DFT results

Crystal  Space group  System  Functional  Result
Al2CuAg2  -  (001) thin film, ~9 Å thick ({110} of the parent tetragonal lattice), outermost Ag replaced by Pt  LDA (VWN)  density of states within about 0.2 eV of the Fermi level 0.414 states/eV per atom
Cu3InO2  R-3m, No. 166  (0001) slab, slab thickness = 9.8 Å  SevenNet-0 (machine-learned potential)  surface energy 0.25 J/m2